Calculations on InAl2GaBAs5 (Cm) with TASK yield a computed Eg^dir of 1.292 eV. Calculations on HfSnS2Se2 (Imm2) with hybrid DFT (HSE06) yield a computed Eg^dir of 0.682 eV. With DFT (r2SCAN), we obtain for LaCu₄In (F4̄3m, #216) (+1% (001) biaxial strain) (remark: doubtful: the gap is so narrow that the bands may be crossed or inverted) a computed Eg^dir of 0.620 eV. With hybrid DFT (HSE06), we obtain for InAl₃P₂Sb₂ (Cm, #8) a computed Eg^dir of 1.736 eV.